- ordered HfSn0.5Si0.5O4 (space group I-4m2), -1.5% biaxial strain in the (110) plane: LAK me* 0.58 m_0
- Cr2S3 (space group R-3): DFT (PBEsol) net magnetization 0.0 μB/atom
- MgZnMo2O8 (space group P2): DFT (PBE) (remark: doubtful) harmonic average of the effective mass of holes over crystal directions 2.533 m_0
- LaAl2B (space group P6222), -1% uniaxial strain along [11-20]: DFT (PBE) mean density of states in a window of roughly ±0.4 eV centred on EF 0.482 states/eV per atom, strain energy per atom 0.630 meV per atom, applied uniaxial stress (σ > 0 for tension) -1.015 GPa